According to DFT-PBE, TaNb3C2N2 (R-3m, No. 166) (+1.6% biaxial strain in the (0001) plane) has a density of states within about 0.2 eV of the Fermi level of 0.416 states/eV per atom, an energy relative to the unstrained cell of 8.659 meV/atom and a mean in-plane stress, positive in tension of 7.977 GPa.
According to DFT-PBEsol, rock-salt TiN (Fm-3m, No. 225) (+0.8% biaxial strain in the (111) plane) has a density of states within about 0.2 eV of the Fermi level of 0.411 states/eV per atom, a mean Fermi velocity of 7.173 10⁵ m/s, an energy relative to the unstrained cell of 2.038 meV/atom and a mean in-plane stress, positive in tension of 4.531 GPa.
At the DFT-PBEsol level, TiPtNi2Si4 (Pm) shows a density of states within about 0.2 eV of the Fermi level of 0.447 states/eV per atom.
According to DFT (LDA), a 2D sheet of VSe2 has a density of states within about 0.2 eV of the Fermi level of 0.807 states/eV per atom and a largest spin moment on one atom of 0.003 μB.
According to DFT-PBE, CaVO3 (Pm-3m, No. 221) (on the lattice of CaSnO3) has a density of states within about 0.2 eV of the Fermi level of 0.406 states/eV per atom, a spin polarisation near the Fermi level of 83.77 % and a largest spin moment on one atom of 1.006 μB.
According to DFT-PBE, IrNi3Si2 (P-3m1, No. 164) has a density of states within about 0.2 eV of the Fermi level of 0.409 states/eV per atom.
According to DFT-PBEsol, WAl (Cmmm) has a density of states within about 0.2 eV of the Fermi level of 0.450 states/eV per atom, a mean Fermi velocity of 6.964 10⁵ m/s, a shear modulus (Hill average) of 84.06 GPa, a Young's modulus (Hill average) of 222.4 GPa, a Poisson's ratio (Hill average) of 0.323 and a longitudinal speed of sound in a polycrystal of 5.263 km/s.
According to DFT-PBEsol, PtNi3Ti2Si2 (Pm) (+2.4% uniaxial strain along [001], other dimensions held) has a density of states within about 0.2 eV of the Fermi level of 0.458 states/eV per atom, an energy relative to the unstrained cell of 5.299 meV/atom and a uniaxial stress, positive in tension of 5.562 GPa.